Calculations on Zn2InSbO6 [R3] with r²SCAN yield an energy of formation of -1.68 eV/atom. With r²SCAN, we obtain for ScIr3B2 [P6/mmm] (remark: has imaginary modes; without LO-TO splitting) a top optical phonon of 690 cm-1. With r2SCAN+rVV10, we obtain for Cd3Te2Se [Cc] (at a temperature of 300 K) a frequency below which heat is carried in 100 nm grains (50%) of 28 cm-1 and a frequency below which heat is carried in 100 nm grains (90%) of 83 cm-1. With r2SCAN+rVV10, we obtain for tungsten oxytetrafluoride (WOF4) [I4] an isochoric specific heat at 298 K of 0.416 J/(g K). With r2SCAN+U, we obtain for manganese metasilicate clinopyroxene (at a temperature of 600 K) a lattice thermal conductivity of 2.4 W/(m K), an isotopically pure lattice thermal conductivity of 2.4 W/(m K), a lattice thermal conductivity in 100 nm grains of 2.1 W/(m K), a lattice thermal diffusivity of 0.74 mm²/s, an isochoric heat capacity of 3.18 MJ/(m³ K) and a heat capacity weighted anharmonic linewidth percent of frequency of 5.1. With HSE06 + SOC, we obtain for p-type carriers in silver tantalate (AgTaO3) [R-3c] a Seebeck coefficient at 600 K (doping 1e+18 per cm³) of 854 μV/K, a Seebeck coefficient at 600 K (doping 1e+19 per cm³) of 656 μV/K, a Seebeck coefficient at 600 K (doping 1e+20 per cm³) of 458 μV/K and a Seebeck coefficient at 600 K (doping 1e+21 per cm³) of 262 μV/K. Calculations on TlDySe2 [R-3m] with r2SCAN + SOC yield a undoped conductivity over relaxation time (a, 900 K) of 0.0016 ×10¹⁸ per Ω m s and a undoped conductivity over relaxation time (c, 900 K) of 0.0028 ×10¹⁸ per Ω m s. Calculations on TlCoF3 [Pm-3m] (at a temperature of 300 K) with r2SCAN+U yield a median free path (heat carriers) of 3.3 nm, a median speed (heat carriers) of 2.1 km/s and a median lifetime (heat carriers) of 1.3 ps. With r2SCAN+rVV10, we obtain for ordered Cu3Ta0.5Nb0.5Te4 [P-4m2] a vibrational free energy (50 K) of 24 meV/atom, a vibrational free energy (100 K) of 19 meV/atom, a vibrational free energy (200 K) of -6 meV/atom, a vibrational free energy (298 K) of -41 meV/atom, a vibrational free energy (600 K) of -194 meV/atom and a vibrational free energy (1000 K) of -456 meV/atom. Calculations on silver arsenate (Ag3AsO4) [P-43n] with r²SCAN (remark: has imaginary modes; without LO-TO splitting) yield a top optical phonon of 772 cm-1. With r²SCAN, we obtain for FeAsP [Pmn21] a powder d of 41.7 pm/V, a largest d with pump and harmonic polarised alike of 52.4 pm/V and a Miller ratio of 0.006 pm/V. With r²SCAN, we obtain for InGaO2 [R-3m] a vibrational free energy (50 K) of 58 meV/atom, a vibrational free energy (100 K) of 56 meV/atom, a vibrational free energy (200 K) of 45 meV/atom, a vibrational free energy (298 K) of 26 meV/atom, a vibrational free energy (600 K) of -69 meV/atom and a vibrational free energy (1000 K) of -253 meV/atom.